Within r2SCAN, Ge (Fd-3m) (in shear on (110) along [001], other stresses relaxed) (remark: this method missed its lab check) is found to have an ideal shear strength (first peak of the true stress) of 12.7 GPa and a ratio of the ideal strength to the shear modulus of 0.190. An interstitial Na atom at a (6,2) stacking fault (double Shockley type) on the (0001) plane of SiC (P6_3mc) (4H host, Zhdanov sequence running toward the Si-terminated surface, +1 charge state, energy zero at its ground-state bulk site on the polar SF's lower-energy side) was studied in PBEsol on rescaled r2SCAN geometries (VASP) (remark: not checked against measurements; uncertain by about 0.01 eV from the potential step across the fault), where its site energy (2.2 Å from the fault's middle towards the anion face, beside 4 C) equals 1.382 eV and its site energy (4.7 Å from the fault's middle towards the anion face, beside 4 C) equals 1.336 eV. Within transition-state theory on HSE06-D3(BJ)//r2SCAN+rVV10, the reaction C2F3O2* + H2O → CF3COOH + OH* at a full inhibitor layer of CF3COOH (bound by CF3COOH + NH2* → C2O2F3* + NH3; 3.4 per nm²) on amorphous Si3N4 film surface with NH2 and NH site densities of 4.3 and 4.3 nm⁻², respectively (cell footprint 1.16 nm², gas pressure set to 10 Pa) (remark: r2SCAN+rVV10 missed its lab check on layers' densities and losses; a higher saddle may lie on the way; its edge-sharing tetrahedra may be unusually reactive; one patch of a glass that a learned potential made; the loss may only thin the layer; the slab has a lower form) is found to have a log10 of the net rate per site in s⁻¹, ignoring competing reactions (150 °C) of -3.6, a log10 of the net rate per site in s⁻¹, ignoring competing reactions (250 °C) of -2.9, a log10 of the net rate per site in s⁻¹, ignoring competing reactions (350 °C) of -2.4 and a log10 of the net rate per site in s⁻¹, ignoring competing reactions (450 °C) of -2.0. Si3H8* → SiH3SiH2SiH2* + H* on the Mo/Si-terminated (110) surface of tetragonal MoSi2 was studied in harmonic transition-state theory on r2SCAN+rVV10//rev-vdW-DF2 (remark: the same calculation in rev-vdW-DF2 missed its lab check on barriers; a bond is so stretched that an adsorbate may be little more than its pieces; it probably has a faster way to split), where its log10 of the backward rate constant in s⁻¹ (300 °C, per site at unit coverages) equals 2.0. A surface Ti atom (bonded to 3 O, and to N of the adsorbate; 0.6 Å above the adsorbate-free surface's top heavy atom) beside adsorbed atomic N on O/TiN(111) (1 ML in bulk-continuation N sites, 1/3 of the O present as OH) (coverage = 1.08/nm2) was studied in r2SCAN ΔSCF on r2SCAN+rVV10 geometries (remark: its lab check passed, but had no case like this; an idealized termination; its calibration, in a metal, may not carry over; a bond of the surface opens), where its core-level Ti 2p3/2 binding energy (from the Fermi level, calibrated to one measured line) equals 455.85 eV. An N atom (bonded to H, 2 C and Zr) of intact adsorbed Zr(NMe2)4 on Ru(0001) with 1 ML of H in fcc sites (coverage = 0.99/nm2) was studied in r2SCAN ΔSCF on r2SCAN+rVV10 geometries (remark: its lab check passed, but had no case like this; partly dissociated, with a bond stretched by over 18%; a bond of the surface opens), where its core-level N 1s binding energy (from the Fermi level, calibrated to one measured line) equals 399.20 eV. Within rev-vdW-DF2, the reaction Ir(C2H4)2Cp(g) + 25/4 O2(g) → Ir(s) + 2 C2H4(g) + 5 CO2(g) + 5/2 H2O(g) (remark: this method missed its lab check, putting depositions too far uphill) is found to have an electronic reaction energy of -26.48 eV, a reaction free energy with each gas at 1 bar (200 °C) of -27.88 eV, a reaction free energy with each gas at 1 bar (300 °C) of -28.19 eV and a reaction free energy with each gas at 1 bar (400 °C) of -28.50 eV. the reaction Al(N(CH3)2)2F* → Al(N(CH3)2)2* + F* on Al-terminated γ-TiAl(110) was studied in rev-vdW-DF2 (remark: this method missed its lab check), where its activation barrier from the adsorbed reactant equals 0.64 eV and its energy of the transition state relative to the gas-phase reactant equals -2.27 eV. Within HSE06 on r2SCAN geometries, an O atom (bonded to 2 In and 1 Ga at 1.88 to 2.22 Å) in am-InGaZnO4 (undefected host, quenched structure no. 1) (remark: such values missed their lab check; a learned potential made the glass) is found to have a quadrupole coupling C_Q of ¹⁷O of 4.43 MHz. the fragmentation of adsorbed Ta(C2H4)Br4 into TaBr4 and C2H4 adspecies on Al-terminated Al3Ta(110) was studied in RPBE//rev-vdW-DF2, where its activation barrier from the adsorbed reactant equals 0.51 eV. The reaction Y-O + H2O → Y-OH + H-O of one molecule with one Y-O bond in Y2O3 in non-crystalline form (product state at one 2.32 Å bond chosen for a low-energy transition state, attacked Y bonded to 6 O, leaving O bonded to 3 Y at 96° and 131° to that bond) was studied in r2SCAN+rVV10 (remark: a learned potential made the glass; other bonds change too; the molecule falls apart with no barrier), where its distance from the attacked Y to the leaving O equals 3.42 Å, its distance from the attacked Y to the molecule's O equals 2.40 Å, its distance from the molecule's O to the transferred H equals 1.47 Å and its distance from the leaving O to the transferred H equals 1.02 Å. the reaction SiClI3* → SiClI2* + I* on Si-terminated TiSi(210) (axes b < c < a) was studied in rev-vdW-DF2 (remark: this method missed its lab check; an adsorbate has partly split; it probably has a faster way to split), where its activation barrier from the adsorbed reactant equals 0.13 eV. Within scalar-relativistic r2SCAN, the Ar–Hf pair (neutral atoms, isolated) (lowest-energy electronic solution found) is found to have an energy of the next electron configuration found above the lowest (0.7 Å apart) of 0.09 eV, an energy of the next electron configuration found above the lowest (0.8 Å apart) of 0.37 eV, an energy of the next electron configuration found above the lowest (0.9 Å apart) of 0.81 eV, an energy of the next electron configuration found above the lowest (1 Å apart) of 0.01 eV, an energy of the next electron configuration found above the lowest (1.1 Å apart) of 0.46 eV and an energy of the next electron configuration found above the lowest (1.2 Å apart) of 0.63 eV. thermal ALD of TaSi2 on Si-terminated TaSi2(10-12) from TaCl5, then SiH4, then H2 (doses: 10 Pa for 2 s then 100 Pa for 10 s then 100 Pa for 10 s, with 5 s purges) was studied in a mean-field microkinetic model on RPBE//rev-vdW-DF2 (worse than guessing on published processes) (remark: this model missed its lab check; some by-products' volatility is assumed; saturation is unsure, as dense layers rebuild the surface; no growth of TaSi2; that may be false, as this functional puts deposition too far uphill), where its net Si growth per cycle (400 °C) equals 0.015 atoms/nm² and its net Ta growth per cycle (400 °C) equals 0.0076 atoms/nm². anatase TiO2 with 2 Al for Ti and 2 Ta for Ti in 8 formula units (lowest arrangement found, stress-free, space group C222, the ideal anatase cell's axes a ≤ b) was studied in PBEsol (remark: not checked against measurements), where its lattice constant a equals 3.763 Å, its lattice constant b equals 3.763 Å, its lattice constant c equals 9.639 Å and its volume per formula unit equals 34.12 Å³. Within B2GP-PLYP-D3(BJ)//ωB97X-D3(BJ), the gas-phase dissociative ionization e⁻ + GeMe3 → GeMe2 + CH3⁺ + 2 e⁻ (remark: not checked against measurements; a structure keeps a stray imaginary mode) is found to have a thermochemical threshold energy at 0 K of 11.82 eV.